Within SevenNet-l3i5 (machine-learned potential), In₂AlScO₆ (R3, No. 146) is found to have a volume of 11.7 Å³/atom.